orthorhombic NiAu₆Co₂ (space group Fmmm) | EAM (force field) | K_0 170 GPa
Hf3InP (space group Cmcm), +0.8% uniaxial strain along [010] | HSE06 | calculated band gap E_g 0.00 eV
tetragonal Ir₂NpSi₂ (space group P4/nmm), +2.25% [001] uniaxial strain, lateral dimensions fixed | MS-PBEl (remark: not the ground state) | net magnetization 0.73 μB/atom
orthorhombic AlGa₄As₃Sb₂ (space group Imm2), 1 GPa | r2SCAN | conduction-band effective mass 0.06 m0
trigonal V₂ZrHfN₄ (space group P3m1) | rev-vdW-DF2 | atomic volume 12.7 A^3/atom
trigonal GaIn₇Se₅S₃ (space group P3m1) | optB86b-vdW | reciprocal of the direction-averaged inverse hole effective mass 0.240 m0
Ni₃Mg₂Si Laves phase, -2% axial strain in the [0001] direction | PET-MAD-S 1.6 (machine-learned potential) | strain energy 4.112 meV atom⁻¹ | uniaxial tensile stress (negative in compression) -5.082 GPa
tetragonal OsTa₅ (space group P4/mmm) | PBEsol | c33 338.7 GPa | c44 114.4 GPa | Poisson's ratio (Voigt–Reuss–Hill average) 0.326 | longitudinal wave velocity of the polycrystalline aggregate 4.550 km s⁻¹ | polycrystalline transverse sound velocity 2.313 km s⁻¹ | θ_D from elastic constants 300.5 K
orthorhombic TiSc₄Se₃ (space group Cmmm) | PET-OMat-S (machine-learned potential) (remark: not the ground state) | K_0 72 GPa
trigonal Co₂Ag₂In₃Sb₃ (space group P3m1), -3.6% axial strain in the [11̄00] direction | r2SCAN+SOC | N(E) within ~0.2 eV of E_F 0.498 states/eV per atom | uniaxial tensile stress (negative in compression) -2.316 GPa
monoclinic SnZnSc₂N₄ (space group Pm) | LDA (remark: doubtful: it includes the strain energy of another functional's geometry) | ΔH_f -1.06 eV/atom
tetragonal Cu₄Y₂Sb₅ (space group I4/mmm) | HSE06 | atomic volume 21.6 A^3/atom
trigonal Al₃RhNi₂ (space group P3m1) | MACE-MPA-0 (machine-learned potential) | c44 55.90 GPa | Poisson's ratio (Voigt–Reuss–Hill average) 0.323 | longitudinal wave velocity of the polycrystalline aggregate 5.816 km s⁻¹ | polycrystalline transverse sound velocity 2.974 km s⁻¹ | θ_D from elastic constants 417.3 K
triclinic Ti₂Mg₂SrO₇ (space group P1) | SevenNet-0 (machine-learned potential) | Hill-averaged shear modulus G_H 56.17 GPa | polycrystalline Young's modulus (Hill) 145.5 GPa | maximum phonon frequency at Γ (simulation cell) 815.6 1/cm | relative energy E_rel (reference: Imm2 ordering) 27.73 meV atom⁻¹ | Poisson's ratio (Voigt–Reuss–Hill average) 0.295 | longitudinal wave velocity of the polycrystalline aggregate 6.856 km s⁻¹
trigonal CuNi₂ (space group P3̄m1), -0.75% isotropic strain within the (0001) plane | PBEsol+DMFT | largest lasting magnetic moment of any d shell in the paramagnetic regime 0.286 Bohr magnetons | largest instantaneous d-shell moment m_inst 1.018 Bohr magnetons | quasiparticle mass enhancement 1/Z 2.140
Ti2CoAu (space group P4/mmm) | optB88-vdW | ΔH_f -0.39 eV/atom
Ir3Cu (space group I4/mmm) | PBEsol | min. optical phonon freq. at Γ (imag. as negative) 138.2 1/cm
rhombohedral Mg₂Pb₅Se₂Te₅ (space group R3m), +1.5% isotropic strain within the (0001) plane | HSE06 | calculated band gap E_g 0.96 eV
trigonal Sc₂C (space group P3̄m1) | OFR2 | atomic volume 17.7 A^3/atom
Ag2SrSnSe4 (space group I-42m) | PBEsol | N(E) within ~0.2 eV of E_F 0.048 states/eV per atom
orthorhombic SnNaScS₄ (space group Imma) | PET-OMat-S (machine-learned potential) | ΔH_f -1.10 eV/atom
orthorhombic NiTa₃Ge₂Si₂ (space group Pmm2) | WC | N(E) within ~0.2 eV of E_F 0.378 states/eV per atom
rhombohedral Ga₂Co₄FeMn (space group R3m), ordering with R3m symmetry, 50% of pairs unlike | PBEsol | net magnetization 1.13 μB/atom
Hg6S3Se2Te (space group R3m) | PBEsol | ΔH_f -0.16 eV/atom
orthorhombic In₂TeSe (space group Fmmm), (010) biaxial strain, ε_∥ = -2.25%, ε_⊥ = 0 | mBJ (remark: doubtful: the gap is so narrow that the bands may be crossed or inverted) | calculated smallest direct gap 0.102 eV
tetragonal MgGeTe₂ (space group P4/mmm) | HSE06 | calculated band gap E_g 0.00 eV
orthorhombic Ga₃InAsSb₃ (space group Pmm2) | r2SCANh | calculated band gap E_g 0.57 eV
trigonal Ni₂SrO₆ (space group P3̄1m), in the SrPt₂O₆ lattice | r2SCAN | c44 27.92 GPa | maximum local spin moment 0.287 Bohr magnetons
RuCo3Ni (space group R3m) | r2SCAN | net magnetization 1.27 μB/atom
LaCoIr (space group Imma), at 10 GPa | r2SCAN | unit cell dimension a 5.116 Å | lattice constant b 5.377 Å | lattice constant c 7.178 Å | calculated density 13.12 g/cm³ | mean nearest-neighbor separation 2.695 Å | distance from iridium to the closest atom in its first coordination shell 2.581 Å
Cu3Co4Ru (space group Cm) | r2SCAN | N(E) within ~0.2 eV of E_F 0.676 states/eV per atom | spin polarization near the Fermi level -42.35 % | maximum local spin moment 1.968 Bohr magnetons
tetragonal Al₃AgIn₄ (space group P4/mmm) | PET-MAD-S 1.6 (machine-learned potential) | min. optical phonon freq. at Γ (imag. as negative) 25.06 1/cm